DFT results

HSE06 predicts that zinc-blende cadmium(II) telluride (+2.25% biaxial strain in the (111) plane) has a theoretical smallest direct gap of 1.202 eV. Experiment gives unstrained CdTe (F-43m) a band gap of 1.44 eV (298 K).
PBEsol predicts that Mg3ZnO4 [Pm-3m] (-3% biaxial strain in the (001) plane, other dimensions held) has a theoretical smallest direct gap of 3.901 eV.
r²SCAN predicts that Ba₂NCl [R3̄m, #166] has a theoretical smallest direct gap of 1.262 eV.
PBE predicts that wurtzite magnesium telluride has a theoretical smallest direct gap of 2.502 eV. Experimentally, it has a band gap of 3.49 eV (β, wurtzite, direct).
HSE06@PBE gives brucite (MgH₂O₂) a theoretical smallest direct gap of 6.370 eV.
PBEsol gives lithium zirconium nitride [P3̄m1, #164] (+1% uniaxial strain along [11-20]) a theoretical smallest direct gap of 2.380 eV.
GW (G₀W₀@PBE) predicts that 3C-carborundum [F4̄3m, #216] (-1.6% uniaxial strain along [110]) has a theoretical smallest direct gap of 5.465 eV. Experimentally, unstrained SiC (cubic, F-43m) has a smallest direct gap of 6.0 eV (300 K).
vdW-DF predicts that zinc silicon nitride [R3m, #160] (+1.5% biaxial strain in the (0001) plane, other dimensions held) has a theoretical smallest direct gap of 0.497 eV.
WC gives zinc-blende ZnS [F4̄3m, #216] a theoretical smallest direct gap of 2.071 eV. When it is measured, the band gap is 3.6 eV (sphalerite).
HSE06@PBE gives InB₃N₄ [P4̄3m, #215] (-0.75% biaxial strain in the (001) plane) a theoretical smallest direct gap of 4.649 eV.
HSE06 gives cubic perovskite potassium magnesium hydride (-0.75% uniaxial strain along [111]) a theoretical smallest direct gap of 5.935 eV.
HSE06@PBE gives GaAlBP₃ [P3m1, #156] a theoretical smallest direct gap of 1.920 eV.